Pd3Ag2Sn in P2/m, (001) surface, 20.8 Å film | DFT (r2SCAN) | surface energy: 1.01 J/m²